{"compound": "F migration along O-Si⁴⁺-O in a-SiO₂ (charge state -1, model E, site 31, Si-O-Si angles 120° and 120°)", "method": "HSE06 (CP2K, on relaxed structures, auxiliary basis: admm-tz2p, force limit: 0.025, mesh: 1, test path: True)", "diffusion barrier [eV]": 1.85}
{"compound": "B migration in the +1 charge state along Si³⁺–O–Si³⁺ at the Si(110)/SiO₂ interface (model E, across site 21, Si–O–Si angle 139°)", "method": "HSE06 (CP2K, on relaxed structures, cutoff ry: 1600, mesh: 1, test path: True)", "diffusion barrier [eV]": 1.57}
{"compound": "Ge hopping along Si²⁺-O-Si³⁺ at a Si(110)/SiO2 interface, model D (across 12: Si-O-Si 134°) at -0.1% strain", "method": "HSE06 hybrid DFT", "diffusion barrier [eV]": 0.75}
{"compound": "C migration along the Si⁰–Si²⁺–O path at the Si(001)/SiO₂ interface (model B, entry 38, Si–Si bond length 2.33 Å, Si–O–Si bond angle 147°)", "method": "HSE06 hybrid DFT", "diffusion barrier [eV]": 2.49}
{"compound": "O hopping along O-Si⁴⁺-O in amorphous SiO2, model A (around 123: Si-O-Si 155° and 147°) at -0.1% strain", "method": "HSE06 (VASP, on relaxed structures, force limit: 0.02, test path: True)", "diffusion barrier [eV]": 1.91}
{"compound": "S hopping along Si²⁺-O-Si²⁺ at a Si(001)/SiO2 interface, model B (across 15: Si-O-Si 143°)", "method": "HSE06 hybrid DFT", "diffusion barrier [eV]": 0.8}
{"compound": "jump of selenium along Si(IV)–O–Si(IV) unit 16 with a bond angle of 126° in the amorphous SiO₂ network (model F)", "method": "HSE06 hybrid DFT", "diffusion barrier [eV]": 0.11}
{"compound": "Si hopping along O-Si⁴⁺-O at a Si(001)/SiO2 interface, model A (around 17: Si-O-Si 142° and 165°)", "method": "HSE06 (VASP, on relaxed structures)", "diffusion barrier [eV]": 0.31}